amorphous SiO2 with 4.1 OH per nm², reaction O-H* + SiHCl3 → O-SiCl3* + H2, 1.45 nm² cell
functional: r2SCAN+rVV10
remark: one patch of a glass that a learned potential made; the slab has a lower form
lower bound on the transition state's imaginary frequency: 145 cm-1